Computed values

hydroxylated monoclinic HfO2(-111), with 2.3 terminal OH and 2.3 bridging OH per nm², surface O atom (bonded to Hf, and to Ta of the adsorbate; 0.2 Å above the adsorbate-free surface's top heavy atom) beside the adsorbed product of the step O-H* + TaCl5 → O-TaCl4* + HCl, coverage 0.76 per nm²
functional: r²SCAN+rVV10
remark: the product may have lower forms
d_O-Hf: 2.11 angstrom
surface–adsorbate O–Ta bond length: 1.81 angstrom